Formula & Symmetry & Case & Theory & Remark & Result \\
\hline
[Ce(C$_5$H$_7$O$_2$)(OH)(H$_2$O)$_6$]²⁺(aq) & - & tricapped trigonal prismatic, singlet, ligand bound by 2 carbonyl O; ligand, in any protonation state: acetylacetonate & B3LYP-D4/C-PCM with no outer waters & - & internuclear distance between the most positively charged H and the O bonded to it 0.971 angstrom; E$_{ZPE}$ 699.7 kJ/mol; co-ordination number of the cerium centre 9 \\
F/H-terminated GaN(10$\bar{1}$0) (one F per surface Ga, one H per surface N) & - & etch step *GaF + *NH + HF(g) + HF(g) → *GaF-F + *NH-H + HF(g) (HF splitting its H-F bond over GaF and NH, with a second HF as the proton's relay), supercell cross-section 0.99 nm² & RPBE//r2SCAN+rVV10 & not checked against measurements; a higher saddle may lie on the way; a lower path may exist; the saddle covers only a later part of the step & activation energy from the adsorbed state 2.42 eV; saddle-point energy relative to the separated-reactant asymptote 2.07 eV \\
Si(100)-(2×1), with one Cl on each dimer atom & - & etch step (*Si)2(*SiCl)SiCl + Cl2(g) → (*Si)2SiCl2 + *SiCl2 (Cl2 breaking the Si-Si dimer bond; biaxially strained by -2%), 1.14 nm² cell & r2SCAN+rVV10 & its k-points omit Γ, so the gap may be too wide & energy of the highest occupied state of the initial slab, referenced to vacuum -6.03 eV; lowest unoccupied level of the slab relative to the vacuum level before reaction -4.59 eV; position of the slab's highest occupied electronic level after the step and loss of any gaseous product (vacuum level set to zero) -5.99 eV; E$_{LUMO}$ − E$_{vac}$ of the slab (after the step, any gaseous product desorbed) -4.56 eV \\
β-Ga$_2$O$_3$ & - & Zn$_{Ga}$–Cl$_{O}$ complex, most favourable atomic arrangement for each defect charge & HSE06 & not checked against measurements & defect relaxation volume in charge state +1 at E$_F$ = E$_{VBM}$ 13.2 Å³; charge-state +1 relaxation volume, Fermi level pinned to the conduction band edge 20.6 Å³ \\
hydrolysis of the Zr–O bond in the ZrO$_2$ cluster model ZrF$_3$-OZr(OH)$_3$ by H2O in aqueous solution & - & hydrolysis pathway, in pure water, 3 extra water molecules treated explicitly & ωB97M-V/C-PCM//B3LYP-D4 & this method missed its lab check; the metal has fewer neighbors than in many solids, so may react far more easily than its film; the metal may hold too few waters; ωB97M-V's barriers on metals are below measured ones; forms with a further bridge, which can be much lower, were left out & overall free-energy barrier ΔG‡ (25 °C, largest climb from the reactants or any earlier minimum) 61.6 kJ/mol; common logarithm of the transition-state theory (TST) rate per bond per second in pure water at 25 °C 2.0 \\
Al$_7$BN$_8$ & Cm, no. 8 & Pd$_{i}$, ordered phase of the alloy & r2SCAN & this charge state isn't settled & palladium Bader net charge at a total defect charge of -1 -0.35 e \\
an As vacancy with added F near the interface of Al2O3 on As-terminated GaAs(001) & - & 0.7 Å into the GaAs from interface 1, the upper As-terminated (001) face of GaAs against Al2O3 & HISS & one site in one model; the defect moves or rebonds away from this site; includes a wider rearrangement of the stack; its depth differs with its charge; not checked against measurements & energy released on binding a free F atom, with the defect in charge state +1 both before and after 5.73 eV; energy released on binding a free F atom, with the defect in charge state 0 both before and after 6.73 eV; binding energy relative to an isolated F atom (positive if bound) with the Fermi level at the valence band maximum of GaAs 6.54 eV \\
amorphous HfO$_2$ surface carrying 6.7 × 10¹⁴ OH/cm² & - & band of the O-H stretch of hydrogen-bonded OH bonded to Hf (one mode per cell) at the reacting site before the step O-H* + MoO2Cl2 → O-MoO2Cl* + HCl, supercell cross-section 1.2 nm² & PBEsol & such values missed their lab check in r2SCAN+rVV10; one small patch, and a learned potential made the glass & ν̃_harm 3473 cm-1 \\
polar Pca2₁ phase of Hf$_{0.5}$Zr$_{0.5}$O$_2$ with 6.25 cat.% Y and Cl on 3.12% of anion sites & - & zero stress, single Hf$_{15}$Zr$_{15}$Y$_2$O$_{62}$Cl$_2$ SQS, single domain, axis 1 ∥ long axis, axis 3 ∥ P (fluorite reference) & HSE06 & not checked against measurements & elastic modulus C11 328 GPa; elastic modulus C22 370 GPa; elastic modulus C33 367 GPa; elastic modulus C23 116 GPa; elastic modulus C13 85 GPa; elastic modulus C12 121 GPa \\
isolated Os⁰–Tl⁰ atom pair & - & lowest electronic state found, relative to the separated-atom limit & scalar-relativistic PBE0 & not checked against measurements & two-body interaction energy at 0.45 Å separation 8059.4 eV; two-body interaction energy at 0.5 Å separation 5588.0 eV; two-body interaction energy at 0.6 Å separation 2890.5 eV; two-body interaction energy at 0.7 Å separation 1612.3 eV; two-body interaction energy at 0.8 Å separation 939.0 eV; two-body interaction energy at 0.9 Å separation 565.5 eV \\
HfF$_4$ (100) with one HfF$_4$ unit added & - & reaction HfH4* → HfH4(g) at the added Hf atom (originally bonded to 6 F), 1.52 nm^2 surface supercell & HSE06-D3(BJ)//r2SCAN+rVV10 & not checked against measurements & desorption energy of the etching product 3.87 eV \\
ligand exchange reaction [Cu(C$_6$H$_5$N$_3$)(H$_2$O)$_5$]²⁺ + C$_6$H$_5$N$_3$ → [Cu(C$_6$H$_5$N$_3$)$_2$(H$_2$O)$_4$]²⁺ + H$_2$O in water & - & ligand, in any protonation state: benzotriazole & ωB97M-V/C-PCM//B3LYP-D4 with no outer waters & the same calculation in ωB97M-V/SMD missed its lab check; a structure keeps a stray imaginary mode & base-10 logarithm of the binding constant K at 25 °C 3.3 \\
amorphous In-Ga mixed oxide with a molar In-to-Ga ratio of 1:2 & - & Ga atom (bonded to 4 O at 1.86 to 1.94 Å), sample 6, generated by quenching, no defect introduced & LAK on r2SCAN geometries & such values missed their lab check; a learned potential made the glass & ⁷¹Ga C_Q 15.5 MHz \\
ordered Hf$_{0.5}$Zr$_{0.5}$O$_2$ & Pc, no. 7 & Si$_{Hf}$–C$_{O}$ complex, ferroelectric orthorhombic phase with alternating (001) planes of Hf and Zr, q = -1, S = 1/2, at the O site neighboring 2 Hf and 2 Zr at 2.19 Å on average, near-C1 symmetry & r2SCAN on HSE06 geometries & this charge is never the stable one & net unpaired spin on all carbon atoms combined 0.70 electrons; net unpaired spin on all hafnium atoms combined 0.04 electrons; net unpaired spin on all oxygen atoms combined 0.19 electrons; net unpaired spin on all silicon atoms combined 0.00 electrons; net unpaired spin on all zirconium atoms combined 0.07 electrons \\
zinc-blende GaP & F$\bar{4}$3m, no. 216 & H$_{i}$–Zn$_{Ga}$ complex, charge -1, spin 1/2, about Cs symmetry, nucleus: P with 4 Ga at 2.36 to 2.38 Å, 2.38 Å from the atom with the most spin, mean of 2 alike & PBEsol on HSE06 geometries & this charge is never the stable one; the isotropic part lacks core polarization; in a test radical the isotropic part was over 25% off the all-electron value & isotropic ³¹P hyperfine coupling constant 59.2 MHz; dipolar ³¹P hyperfine coupling T (A∥ = A$_{iso}$ + 2T) 9.10 MHz \\
decomposition of surface-bound MoBr$_4$ to surface-bound MoBr$_3$ and Br on Mo(110) with 10.7 coadsorbed Si atoms per nm² & - & cell cross-section 1.12 nm^2 & optB88-vdW//rev-vdW-DF2 & the same calculation in rev-vdW-DF2 missed its lab check on clean surfaces' barriers; no saddle was found on the path & E$_a$ along the proposed path (from the adsorbed reactant) 0.10 eV; apparent activation energy along the proposed path, relative to the reactant in the gas phase -2.35 eV \\
diamond (Fd-3m) with Sn on 3.12% of the C sites (5.5×10²¹ cm⁻³) & - & periodic array of neutral dopants, at the undoped r2SCAN lattice, no spin-orbit coupling & LAK on r2SCAN geometries & not checked against measurements & doped-to-undoped conduction band velocity ratio at the filling level for one electron per dopant, corrected for supercell band folding 0.93; spectral weight retained by the unfolded CB at the energy that one electron per dopant would fill it to 77 %; Sn character of the CB (at E$_F$ for 1 e⁻ per dopant) 7.6 %; conduction-band character from the original atom on the dopant site before substitution, at the one-electron-per-dopant Fermi level 3.1 % \\
the aqueous cleavage of the Sn-O bond of Sn(OH)3-OSn(OH)3 (a cluster model of SnO2) by H3PO4 & - & 3 further explicit waters, etchant at 1 mol/L, a path on which the metal first binds the new group & LC-ωPBE-D3(BJ)/SMD//B3LYP-D4 & this method missed its lab check; the vibrations don't confirm a saddle; includes the metal's uptake of water; the metal may hold too few waters; forms with a further bridge, which can be much lower, were left out & Gibbs energy of activation for TS1 measured from the separated reactants (Sn-O formation and H transfer, 25 °C) -68.5 kJ/mol \\
protolytic equilibrium [Ti(C$_2$H$_4$NO$_2$)$_2$(OH)$_2$] ⇌ [TiO(C$_2$H$_4$NO$_2$)$_2$(OH)]⁻ + H⁺ in aqueous medium & - & ligand, in any protonation state: glycinate & ωB97M-V/SMD//B3LYP-D4 with 12 explicit outer waters & this method missed its lab check; the method's mean absolute error on like measurements is 1.6 log units & negative base-10 logarithm of the acid dissociation constant at 25 °C 3.9; Δ$_r$G⦵(25 °C) 22.1 kJ/mol \\
zinc-blende GaAs & F-43m & O on As's site next to Zn on Ga's site, charge 0, atom: Zn with 3 As at 2.38 Å, part of the defect & PBEsol ΔSCF on r2SCAN geometries & such values missed their lab check, which had only other elements; one k-point can split like atoms by about 0.3 eV & Zn 2p core-level shift with respect to Zn_Ga in the -1 charge state 0.70 eV \\
amorphous In-Ga mixed oxide with a molar In-to-Ga ratio of 1:1 & - & O atom (bonded to 2 In and 2 Ga at 1.92 to 2.39 Å), sample 8, generated by quenching, no defect introduced & r2SCAN with semicore states & such values missed their lab check; a learned potential made the glass & ¹⁷O QCC (C_Q) 2.82 MHz \\
COOH(a) → CO(a) + OH(a) on the iridium (100) surface & - & - & harmonic transition-state theory on r2SCAN+rVV10//rev-vdW-DF2 & the same calculation in rev-vdW-DF2 missed its lab check on barriers & log10 of the rate constant of the forward reaction in s⁻¹ at 200 °C 7.6; log10 of the rate constant of the forward reaction in s⁻¹ at 300 °C 8.7; log10 of the rate constant of the forward reaction in s⁻¹ at 400 °C 9.4; log₁₀(k_−1/s⁻¹), reverse step, per site with θ = 1 for each reacting adsorbate, T = 300 °C 0.8 \\
the aqueous cleavage of the Si-O bond of Si(OH)3-OSi(CH3)3 (a cluster model of a silylated oxide or low-k film) by water & - & 3 further explicit waters, in pure water, associative path & ωB97M-V/SMD//B3LYP-D4 & this method missed its lab check & electronic energy of the exit-channel complex relative to the separated-reactant asymptote -26.4 kJ/mol \\
WO$_3$ (amorphous) & - & one He atom, at one supercell's bottleneck, with a closest He–O contact of 4.14 Å and its centre 4.13 Å from the nearest atom of the empty host & transition-state theory on r2SCAN+rVV10 & not checked against measurements; a learned potential made the glass; its cells are open ones, with large voids; may be far too high, as there is hardly a barrier; the barrier is only a lower bound for its path; a lower path may be missing; the top is approximate, as no saddle converged; uncertain by an order of magnitude or more; a real film may be far more permeable & log10 permeability coefficient (mol m⁻¹ s⁻¹ Pa⁻¹) for that cell at 25 °C, dilute gas -11.8; log10 permeability coefficient (mol m⁻¹ s⁻¹ Pa⁻¹) for that cell at 200 °C, dilute gas -11.8; log10 permeability coefficient (mol m⁻¹ s⁻¹ Pa⁻¹) for that cell at 400 °C, dilute gas -11.8 \\
c-In$_2$O$_3$ & - & O$_{i}$–Ti$_{In}$ complex, charge +1, on the In site with 6 O at 2.13 to 2.23 Å, atom: Ti with 7 O at 1.97 to 2.15 Å, part of the defect & r2SCAN & - & ground-state q$_{Bader}$(Ti) 2.29 e \\
hydroxylated monoclinic ZrO2(001), with 7.5 bridging OH per nm² & - & etch step *Zr + *OH + HF(g) + NH3(g) → *Zr-F + H2O(g) + NH3(g) (HF turning OH into H2O, with NH3 as the proton's relay), 1.07 nm² cell & rev-vdW-DF2//r2SCAN+rVV10 & not checked against measurements; a higher saddle may lie on the way; a lower path may exist; the saddle covers only a later part of the step & E$_a$ from the start of the path 0.39 eV; saddle-point energy relative to the separated-reactant asymptote -1.47 eV \\
cubic ZnS & - & Sc$_{Zn}$, total magnetization (μB): 0 for q = +1, 1 for q = 0 & DD-r2SCAN & such barriers missed their lab check, and real ones can be far lower & E$_b$,n (classical, CC diagram, q = +1 before capture) 0.08 eV; Marcus barrier height for electron trapping at the defect with charge +1 0.07 eV \\
gaseous Si(OMe)3(OiPr) & - & name: isopropoxytrimethoxysilane & binary-encounter-Bethe (BEB) theory on G0W0 levels//ωB97X-D3(BJ) & not checked against measurements & electron energy at the ionization cross section maximum 81 eV \\
reaction Hf(CH3)2Cp2* + H* → Hf(CH3)2(Cp)* + CpH* on Si-terminated HfSi(210) (axes b < c < a) & - & - & harmonic transition-state theory on optB88-vdW//rev-vdW-DF2 & the same calculation in rev-vdW-DF2 missed its lab check on barriers; only an estimate, as no saddle converged & log10 k$_{fwd}$ (s⁻¹ per site, unit coverages) at 200 °C 2.0; log10 k$_{fwd}$ (s⁻¹ per site, unit coverages) at 300 °C 3.8; log10 k$_{fwd}$ (s⁻¹ per site, unit coverages) at 400 °C 5.1; log₁₀(k_−1/s⁻¹), reverse step, per site with θ = 1 for each reacting adsorbate, T = 300 °C 2.0 \\
interstitially incorporated O$_2$ molecule in amorphous indium-gallium oxide (In:Ga molar ratio of 1:5) & - & relative to O$_2$ gas with E$_F$ at the conduction band minimum, for a void-adjacent site whose q = 0 configuration is triplet O$_2$ with neither O metal-bound & DD-PBE0 & a learned potential made the glass; not checked against measurements, and a related check on crystals missed; without dispersion; one site in one model & formation energy at charge 0 0.64 eV; formation energy at charge -1 -1.05 eV; formation energy at charge -2 -2.18 eV \\
GaEt3 adsorbed on Ge(100)-(2×1), with one OH and one H on each dimer, and every OH on the same side of the row & - & coverage 0.78 per nm², intact & ωB97M-V//r2SCAN+rVV10 & not checked against measurements; at best metastable, as a reacted form is lower in r2SCAN+rVV10 & E$_{slab}$+ads − E$_{slab}$ − E$_{ads}$,free -1.23 eV \\
Zn$_2$SnO$_4$ (P$_{4122}$) doped with 1.5×10^21 cm^-3 In on Zn sites (6.25% substitution) & - & charge-neutral periodic doping, site bonded to 6 oxygen atoms, cell fixed to the undoped r2SCAN lattice, dopant site symmetry 2, no spin-orbit interaction & LAK on r2SCAN geometries & the same calculation in HSE06 missed its lab check; another form is close in energy, and other methods may prefer it & theoretical dopant-induced band-gap change ΔE$_g$ between host-derived band edges -0.049 eV \\